First-principles data

Q: What does PBEsol give for Ca4As7P (Cm)?
A: The transverse speed of sound in a polycrystal is 2.407 km/s and the elastic Debye temperature is 286.4 K.

Q: What does MACE-MPA-0 (machine-learned potential) give for CrIr₂Ru₃ (Amm2, No. 38)?
A: The transverse speed of sound in a polycrystal is 3.596 km/s and the elastic Debye temperature is 496.1 K.

Q: What does PBEsol give for YCo₂P₂ (P4/nmm, No. 129)?
A: The transverse speed of sound in a polycrystal is 3.593 km/s and the elastic Debye temperature is 502.6 K.

Q: What does PET-OMat-S (machine-learned potential) give for Rb4Mg4Bi3As (I4mm)?
A: The transverse speed of sound in a polycrystal is 1.637 km/s and the elastic Debye temperature is 164.2 K.